| Formula | Symmetry | Functional | Result |
|---|---|---|---|
| Zr3Ni2Ru | P4/mmm | DFT (r2SCAN) | number of electrons in occupied 4d states per Zr atom 3.1; centroid of the occupied Zr 4d PDOS (EF = 0) -2.63 eV; number of electrons in occupied 3d states per Ni atom 8.8; centroid of the occupied Ni 3d PDOS (EF = 0) -2.23 eV; number of electrons in occupied 4d states per Ru atom 7.4; centroid of the occupied Ru 4d PDOS (EF = 0) -2.84 eV |
| BaSrMg2Bi4 | I4mm, #107 | r2SCAN+rVV10 | CIE L* 62; a* value -3; CIE b* -14; CIELAB chroma C* 14 |
| Ba2CoUO6 | Fm-3m, #225 | r2SCAN+U | number of electrons in occupied 5f states per U atom 2.5; U 5f-band center vs. VBM (occupied states) -2.52 eV; number of electrons in occupied 2p states per O atom 4.9; O 2p-band center vs. VBM (occupied states) -2.67 eV |
| CuMg2WO6 | P2_1/c, #14 | r2SCAN+U | site-averaged Cu spin moment (incl. induced contributions) 1 μ_B |
| divanadium hydride | I4_1/amd, #141 | DFT (r2SCAN) | free-carrier plasma frequency 5.11 eV; rms electron group velocity at EF 3.67 ×10⁵ m/s; resistivity–mean free path product (ρλ) 7.77 ×10⁻¹⁶ Ω m²; lowest plasma frequency ωp 4.39 eV; maximum plasma frequency 5.44 eV; resistivity scaling figure of merit ρλ for the best axis 6.97 ×10⁻¹⁶ Ω m² |
| Pd6Cu2Ga | Fmmm, #69 | DFT (r2SCAN) | imaginary dielectric function ε2 (interband only) at 3 eV 9.7; imaginary dielectric function ε2 (interband only) at 5 eV 5.5 |
| V4Mo3Pd | P4/mmm, #123 | DFT (r2SCAN) | worst-axis ρ0λ 14.9 ×10⁻¹⁶ Ω m² |
| Pb4MgSe5 | R-3m, #166 | r2SCAN shifted to the HSE06 gap + spin-orbit coupling | long-wavelength refractive index 4.18; ion-clamped dielectric constant 17.5; n(589 nm) 4.99; Δn (long-wavelength limit) 0.109; Δn(589 nm) 0.486; photon energy hν at the 1 per micron onset of direct absorption 0.67 eV |
| double perovskite Ba2LuSbO6 | - | DFT (r2SCAN) | O NQR frequency ν_NQR (highest line) 1.33 MHz |
| CH4FMgNa3O7P2 | P2_1/m, #11 | r2SCAN+rVV10 | hole mass along the b-axis 3.9 m_e |
| TiRhAu | Imm2, #44 | DFT (r2SCAN) | free-carrier plasma frequency 3.69 eV; rms electron group velocity at EF 4.24 ×10⁵ m/s; resistivity–mean free path product (ρλ) 16.7 ×10⁻¹⁶ Ω m²; lowest plasma frequency ωp 2.97 eV; maximum plasma frequency 4.71 eV; resistivity scaling figure of merit ρλ for the best axis 10.6 ×10⁻¹⁶ Ω m² |
| Zn2Ge2As3P | C2, #5 | DFT (r2SCAN) | electron effective mass m* along a direction tilted 4° from the reciprocal axis a* 0.084 m_e; electron effective mass along a direction 4° from [001] 0.087 m_e; b-axis electron effective mass 0.089 m_e |
| Cu3(SeO3)2Cl2 | C2/m, #12 | r2SCAN+rVV10 | total magnetic moment per atom 0.0 μB/atom |
| BaSrAl2Ge2 | P-3m1 | DFT (r2SCAN) | electric field gradient Vzz at Ge 0.27 ×10²¹ V/m²; germanium electric field gradient (EFG) asymmetry parameter 0.00; unsigned quadrupole coupling constant (QCC) of Ge 1.27 MHz; Ge NQR frequency ν_NQR (highest line) 0.211 MHz |
| TlVI3 | C2/c, #15 | r2SCAN+U+rVV10 | average Tl Bader charge 0.65 e; average V Bader charge 1.21 e; average I Bader charge -0.62 e |
| ScZr3Fe | Pnma, #62 | DFT (r2SCAN) | formation enthalpy 0.1 eV atom⁻¹ |